DFT results

crystal, symmetry, case, method, formation enthalpy [eV/atom], measured
RbY2Te5, Fmm2, -, r²SCAN+rVV10, -1.17, -
ordered KBr0.5Cl0.5, R-3m, -, HSEsol, -1.99, -
BiCrTeO6, P-31c, -, DFT (PBE), -1.37, -
TiBeBN, P-3m1, -, r2SCAN meta-GGA, -1.21, -
Ba2N, P-3m1, -, r²SCAN+rVV10, -0.64, -
RbPbF3, Pnma, -, r2SCAN meta-GGA, -2.69, -
CsMo2FeAs3, P21/m, -, r²SCAN+rVV10, -0.28, -
stannite Cu2ZnGeS4, -, -, r²SCAN+rVV10, -0.56, -
AcSbTe, Pnma, -, r²SCAN+rVV10, -1.48, -
GeVCl4, I212121, -, r²SCAN+U, -1.21, -
Lu3CrO6, Ia-3, -, r²SCAN+U, -3.50, -
MgTi2H7, R-3m, -, DFT (PBE), -0.28, -
Be3MnO4, P21, -, r²SCAN+U, -2.68, -
LuMoO4(IO3), P-1, -, r²SCAN+D4, -2.00, -
KFe2F6, P4/nmm, -, r²SCAN+U, -2.73, -
Zr6RuSn2, P-6, -, r2SCAN meta-GGA, -0.43, -
TlNi2Se3, P-3m1, -, DFT (PBE), -0.34, -
orthorhombic GdNiO3, -, -, r2SCAN meta-GGA, -2.46, -
PdSn2Bi, P-3m1, -, r2SCAN meta-GGA, -0.20, -
Pb2YSbO6, C2/c, -, r2SCAN meta-GGA, -2.07, -
BaHfV2O8, C2/m, -, r2SCAN meta-GGA, -3.10, -
Cr3O4, I41/amd, -, r²SCAN+U, -2.18, Cr3O4 (phase not stated): formation enthalpy -1417.5 kJ/mol (298 K)
CsSmS2, R-3m, -, r²SCAN+rVV10, -2.15, -
Ta4Co5As5, I-4, -, r2SCAN meta-GGA, -0.44, -
UFe2Si2, I4/mmm, -, DFT (PBE), -0.53, -
RbTl3Te4, C2/m, -, DFT (PBEsol), -0.35, -
Na4Rh8Sn3, Pm-3m, no spin, r2SCAN meta-GGA, 0.00, -
NaBiF4, P4/mmm, -, HSE06 hybrid DFT, -2.60, -
KTlI2, Cmm2, -, r2SCAN meta-GGA, -1.19, -
PbFCl-type CaClF, -, -, r2SCAN meta-GGA, -3.52, -
UHfN2, R-3m, -, HSE06 hybrid DFT, -1.77, -
CsCu3OTe, P3m1, -, r2SCAN meta-GGA, -0.53, -